When Al5In3P6As2 in C2 is calculated with HSEsol, the calculated band gap Eg is 2.17 eV.